ferroelectric LiTaO₃ (R3c, No. 161), uniaxial [112̄0] strain of +1%; PBEsol; unit-cell parameter a 5.153 Å; lattice parameter c 13.74 Å; calculated density 7.397 g/cc; avg. NN distance rNN 1.947 Å; min. O–1NN distance 1.921 Å; maximum first-shell bond length around oxygen 2.303 Å; vs observed: unstrained LiTaO3 (3m, R3c): density = 7.45 g/cm³ (single crystal); unstrained LiTaO3 (R3c): a = 5.152, c = 13.778 Å (stoichiometric composition)